First-principles data

| compound | space group | system | theory | result |
|---|---|---|---|---|
| CGe3Si | C2/m, monoclinic | - | GFN1-xTB (tight binding) | density of states within about 0.4 eV of the Fermi level 0.106 states/eV per atom |
| Au2Bi2O2SSe | Imma, orthorhombic | - | SevenNet-l3i5 (machine-learned potential) | highest zone-centre vibration of the computed cell 433.9 cm⁻¹; energy of mixing from AuBiOS and AuBiOSe in the Cmme structure 6.736 meV/atom |
| M-type LuTaO4 | C2/c | Cr substituting for Lu, 1 in 4 | r2SCAN | substitution energy 5.58 eV |
| intermetallic Ag5Al3 (100) surface | C2/m, monoclinic | thickness t = 13.9 Å | PBEsol | surface energy 0.98 J/m2 |